DFT results

formula; symmetry; system; functional; Bader charge of the Li atom in charge state -1 [e]; Bader charge of the Li atom in charge state -2 [e]
Al₂SbAs; P-4m2; Li incorporated on the Al sublattice (LiAl), atomically ordered alloy; r²SCAN+rVV10; 0.85; 0.85